Calculated properties

DFT-PBEsol predicts that Zn2Co2N (P4/mmm) (remark: doubtful: the cell and its end members may not have kept one structure) has a mixing enthalpy with respect to Pm3̄m Co₄N and Pm3̄m Zn₄N of -144.9 meV/atom.